At the vdW-DF-cx level, Cs3AgO (P63/mmc, #194) shows a calculated bandgap of 1.47 eV.
According to DFT-PBEsol, a film, in (100) orientation, of BaNiO2 (≈14 Å thick, O → S substitution at the outermost O sites) has a calculated bandgap of 0.00 eV.
According to DFT-r2SCAN, a neutral missing K atom (v_K) in K2Pb2O3 (I213, #199) (28-atom supercell, referenced to the pure elements) has a formation enthalpy of 3.42 eV.
According to WC, a neutral Cu-on-Al antisite defect (Cu_Al) in ScCu2Al (Fm-3m, #225) (supercell of 32 atoms) has an electronic density of states near the Fermi level (within about 0.4 eV) of 0.447 states/eV per atom.
At the DFT-r2SCAN level, Co substituting for Ni (next to 3 Ni, 6 Ru and 5 Si) in RuNiSi (P3m1) (1 in 12) shows a unit-cell parameter a of 4.014 Å, a c of 5.063 Å, an average bond length at the dopant site (14 nearest neighbors) of 2.638 Å and a relative variation of the volume per atom of -0.175 %.
At the DFT-PBEsol level, a (1 0 0) slab of Rh8Pt (I4/mmm, #139) (8.1 Å thin film) shows a work function of 4.60 eV.
At the mBEEF level, a (11-20) slab of CdZn2STe2 (P3m1, #156) (8.5 Å thin film) shows a calculated bandgap of 2.10 eV.
According to DFT-PBEsol, a (1 0 0) slab of Pd2Cu2InSn (I4mm, #107) (5.6 Å thin film) has an electronic density of states near the Fermi level (within about 0.2 eV) of 0.387 states/eV per atom.
According to revTPSS, Ag2Pd4Al (P1, #1) (remark: doubtful: it includes the strain energy of another functional's geometry) has an enthalpy of mixing ΔH_mix from the R-3 end members Ag6Al and Pd6Al of -43.67 meV per atom.
At the PBEsol+D3 level, a sheet of CuSO4 (P21/m) (2 layers) (remark: not the ground state) shows a magnetic moment per atom of 0.00 μB/atom.
At the DFT-HSE06 level, a neutral missing Y atom (v_Y) in Y2ScAs2 (P4/mbm, #127) (30-atom supercell, referenced to the pure elements) (remark: doubtful: it includes the strain energy of another functional's geometry) shows a formation enthalpy of 2.12 eV.
According to r²SCAN+rVV10, a (11-20) slab of FeNi6 (R-3, #148) (9.8 Å thin film) has a work function of 4.63 eV.